First-principles data

When the gas-phase dissociation Ta(O)Me → TaMe + O is calculated with r2SCAN-D4//ωB97X-D3(BJ) (remark: not checked against measurements), the 0 K bond dissociation energy is 8.39 eV.

We ran B2GP-PLYP-D3(BJ)//ωB97X-D3(BJ) on the gas-phase dissociation SnH3(iPr) → SnH3 + iPr (remark: not checked against measurements) and found that its 0 K bond dissociation energy is 2.58 eV.

When the gas-phase dissociation Mg(vinyl)Cl → Mg(vinyl) + Cl is calculated with r2SCAN-D4//ωB97X-D3(BJ) (remark: not checked against measurements), the 0 K bond dissociation energy is 4.82 eV.

When SnS → Sn + S (gas phase) is calculated with ωB97M-V//ωB97X-D3(BJ) (remark: not checked against measurements; an atom's spin-orbit lowering may be too small), the 0 K bond dissociation energy is 4.78 eV.

When the gas-phase dissociation AlH2(hmds) → AlH(hmds) + H (hmds: bis(trimethylsilyl)amido) is calculated with ωB97M-V//ωB97X-D3(BJ) (remark: not checked against measurements), the 0 K bond dissociation energy is 3.67 eV.

When the gas-phase dissociation ZrCpBr → ZrCp + Br is calculated with PBE0-D3(BJ)//ωB97X-D3(BJ) (remark: not checked against measurements; a ground state's spin is unsure), the 0 K bond dissociation energy is 4.86 eV.

We ran r2SCAN-D4//ωB97X-D3(BJ) on the gas-phase dissociation n-C5H12 → CH3CH2CH2CH2CH2 + H (parent molecule: pentane) (remark: not checked against measurements) and found that its 0 K bond dissociation energy is 4.07 eV.

When the gas-phase dissociation GeHMeCl → GeMeCl + H is calculated with CCSD(T)//ωB97X-D3(BJ) (remark: not checked against measurements), the 0 K bond dissociation energy is 1.84 eV.

When SeH(CF3) → Se(CF3) + H (gas phase) is calculated with CCSD(T)//ωB97X-D3(BJ) (remark: not checked against measurements), the 0 K bond dissociation energy is 3.30 eV.

When the gas-phase dissociation AsH2(tBu) → AsH2 + tBu is calculated with CCSD(T)//ωB97X-D3(BJ) (remark: not checked against measurements), the 0 K bond dissociation energy is 2.44 eV.

When the gas-phase dissociation Nb(OMe)3 → Nb(OMe)2 + OCH3 is calculated with PBE0-D3(BJ)//ωB97X-D3(BJ) (remark: not checked against measurements), the 0 K bond dissociation energy is 3.76 eV.

We ran PBE0-D3(BJ)//ωB97X-D3(BJ) on GeH2(NH2)2 → GeH(NH2)2 + H (gas phase) (remark: not checked against measurements) and found that its 0 K bond dissociation energy is 3.29 eV.

When the gas-phase dissociation CoCp(PH3) → Co(PH3) + Cp is calculated with B2GP-PLYP-D3(BJ)//ωB97X-D3(BJ) (remark: not checked against measurements; a ground state's spin is unsure), the 0 K bond dissociation energy is 4.07 eV.

When the gas-phase dissociation AlFBr → AlBr + F is calculated with r2SCAN-D4//ωB97X-D3(BJ) (remark: not checked against measurements), the 0 K bond dissociation energy is 4.92 eV.

When the loss of one In atom from In(O2CH) to give O2CH in the gas phase is calculated with PBE0-D3(BJ)//ωB97X-D3(BJ) (remark: not checked against measurements), the 0 K bond dissociation energy is 4.30 eV.

We ran PBE0-D3(BJ)//ωB97X-D3(BJ) on the gas-phase dissociation Ga(MeCp)Me → Ga(MeCp) + CH3 (remark: not checked against measurements) and found that its 0 K bond dissociation energy is 0.35 eV.

We ran CCSD(T)//ωB97X-D3(BJ) on the gas-phase dissociation Rh(NH2)2 → Rh(NH2) + NH2 (remark: not checked against measurements) and found that its 0 K bond dissociation energy is 3.00 eV.

We ran PBE0-D3(BJ)//ωB97X-D3(BJ) on the gas-phase dissociation GaMe2(CH2tBu) → GaMe(CH2tBu) + CH3 (remark: not checked against measurements) and found that its 0 K bond dissociation energy is 3.09 eV.

We ran PBE0-D3(BJ)//ωB97X-D3(BJ) on the gas-phase dissociation EtNH2 → NHEt + H (parent molecule: ethylamine) (remark: not checked against measurements) and found that its 0 K bond dissociation energy is 4.05 eV.

When the gas-phase dissociation BHBr → BBr + H is calculated with r2SCAN-D4//ωB97X-D3(BJ) (remark: not checked against measurements), the 0 K bond dissociation energy is 3.06 eV.

We ran PBE0-D3(BJ)//ωB97X-D3(BJ) on the gas-phase dissociation ZnMe(NEt2) → Zn(NEt2) + CH3 (remark: not checked against measurements) and found that its 0 K bond dissociation energy is 3.19 eV.

When the gas-phase dissociation Nb(O)Me2 → NbMe2 + O is calculated with CCSD(T)//ωB97X-D3(BJ) (remark: not checked against measurements; some of this molecule's thresholds have a large triples correction), the 0 K bond dissociation energy is 7.93 eV.

When the gas-phase dissociation GaMe2(iBu) → GaMe(iBu) + CH3 is calculated with r2SCAN-D4//ωB97X-D3(BJ) (remark: not checked against measurements), the 0 K bond dissociation energy is 2.97 eV.

When BrF → Br + F (gas phase) is calculated with ωB97M-V//ωB97X-D3(BJ) (remark: not checked against measurements), the 0 K bond dissociation energy is 2.49 eV.